Simulation summary

Compound & Symmetry & System & Theory & Remark & Result & experiment \\
\hline
tetragonal SnAlMn & I4mm & - & DFT-PBEsol & - & calculated smallest direct gap 0.455 eV & - \\
cubic MnFe7 & Im-3m & - & DFT-PBEsol & - & net magnetic moment 1.96 μB/atom & - \\
orthorhombic Al3Pt2Ir & Cmmm & - & hybrid DFT (HSE06) & - & volume 14.1 Å³/atom & - \\
rhombohedral As2S2Se & R-3m & - & TASK & - & calculated band gap 1.18 eV & As2S2Se (amorphous): optical gap = 1.79 eV (298 K, photon energy where absorption coefficient is about 8 cm-1, optical transmission) \\
orthorhombic SrKI3 & Cmcm & - & LDA (VWN) & - & calculated band gap 3.45 eV & - \\
tetragonal Au3Ir & I4/mmm & at the lattice parameters of IrPt3 & DFT-PBEsol & - & resistivity from phonons at 300 K (in the basal plane) 9.085 μΩ cm; resistivity from phonons at 300 K (along c) 11.38 μΩ cm; electron-phonon coupling constant λ 0.226; electrons' mean free path at 300 K 10.82 nm & - \\
tetragonal SnCeMg & I4/mmm & +3% (100) biaxial strain, out-of-plane dimension fixed & PET-OMat-S (machine-learned potential) & without LO-TO splitting & highest zone-center phonon frequency 196 cm-1 & - \\
tetragonal PdPtNi2 & P4/mmm & - & SevenNet-0 (machine-learned potential) & - & bulk modulus 206 GPa & - \\